HSE gives HfZrTaNbSn2 (space group C2) a calculated band gap of 0.00 eV.
HSE gives a (110) slab of K2Pd2CoS4 (space group Fmmm) (10.5 Å thin film) (remark: doubtful: it includes the strain energy of another functional's geometry) a surface energy of 0.65 J/m².
MACE-MPA-0 (machine-learned potential) predicts that a neutral barium antisite on the iridium site in BaIr2Ga9 (space group P6/mmm) (pure-element reservoirs, 24-atom supercell) has a defect formation energy of 7.52 eV.
r2SCAN-L predicts that a (11-20) slab of Na2ThF6 (space group P-31m) (11.3 Å thin film) has a calculated band gap of 6.21 eV.
rev-vdW-DF2 gives a sheet of HgSe (space group Pnma) (1 layer) a calculated band gap of 1.10 eV. When bulk HgSe (F-43m) is measured, the band gap is 0.0 eV (zero-gap material).
GGA-PBEsol predicts that a film, in (100) orientation, of Sc2Zn2Sn (~10 Å thick, indexed on the ordered crystal's axes, outermost Sc replaced by Y) has a density of states within about 0.2 eV of the Fermi level of 0.712 states/eV per atom.
HSE gives a neutral yttrium self-interstitial in Y2Pd4ZnSi3 (space group P-4m2) (pure-element reservoirs, 30-atom supercell) (remark: doubtful: it includes the strain energy of another functional's geometry) a defect formation energy of 2.86 eV.
r2SCAN+D3(BJ)-ATM predicts that Pd4Au5 (space group I4/mmm) has a volume of 16.2 Å³ per atom.
GGA-PBEsol predicts that Ti2AgAl3 (space group P3m1) has a density of states within about 0.4 eV of the Fermi level of 0.705 states/eV per atom.
HSE predicts that Pt7Ag4 (space group C2/m) has a density of states within about 0.4 eV of the Fermi level of 0.556 states/eV per atom.
LDA gives a two-dimensional structure of 2H-VS2 (2 layers thick) (remark: doubtful) a work function of 6.23 eV.
r²SCAN predicts that a neutral N vacancy (next to 6 Cr) in Hf4Cr2CN5 (space group P-3m1) (48-atom cell) has a density of states within about 0.4 eV of the Fermi level of 0.239 states/eV per atom, a spin polarisation near the Fermi level of -23.50 % and a largest spin moment on one atom of 2.503 μB.
GGA-PBEsol predicts that a (001) slab of Ir2NiO6 (space group P42/mnm) (13.9 Å thin film) has a mean distance to the nearest neighbour of 1.876 Å, a distance between the film's outermost nuclei of 13.74 Å and a shortest distance between two atoms of 1.748 Å.
HSE gives a (001) slab of AuAg4 (space group I4/mmm) (10.3 Å thin film) a calculated band gap of 0.00 eV.
HISS gives the (010) surface of Sc2BiSbO8 (space group Cmmm) (10.4 Å film) (remark: doubtful: it includes the strain energy of another functional's geometry) a surface energy of 0.79 J/m².
r²SCAN predicts that a neutral missing cadmium atom in Cd2HgZnTe4 (space group Pmm2) (32-site supercell) has a calculated widest gap near the Fermi level of 0.877 eV and a calculated gap between filled and empty levels of 0.000 eV.
MS0 predicts that aluminum at the silicon position in LaW2Si2C (space group P4/mmm) (1 of 8 replaced) has a density of states within about 0.4 eV of the Fermi level of 0.433 states/eV per atom.
B1WC predicts that lutetium at the strontium position (12-fold site) in Ruddlesden–Popper Sr3Ti2O7 (space group I4/mmm) (1 of 6 replaced) has a calculated gap between filled and empty levels of 0.000 eV.
r2SCAN+rVV10 gives the (001) surface of Ti2Ni3 (space group Cmcm) (8.5 Å film) a density of states within about 0.2 eV of the Fermi level of 0.774 states/eV per atom.
PBEsol+SOC gives a (010) slab of VNiSi (space group Pnma) (3.5 Å thin film) a work function of 4.64 eV.
r²SCAN gives a neutral Te vacancy (site 1 of 4) in Cd4ZnSeTe4 (space group Cm) (30-atom cell) a calculated widest gap near the Fermi level of 0.953 eV and a calculated gap between filled and empty levels of 0.953 eV.
r²SCAN gives a (100) slab of KLiS (space group P4/nmm) (8.5 Å thin film) an electron affinity of 1.16 eV.
HSE gives TiNbSb (space group I4mm) a density of states within about 0.2 eV of the Fermi level of 0.399 states/eV per atom and a mean Fermi velocity of 5.333 10⁵ m/s.
HSE predicts that a (100) slab of Mg2Ir3Zn6 (space group C2/m) (8.6 Å thin film) has a density of states within about 0.2 eV of the Fermi level of 0.356 states/eV per atom.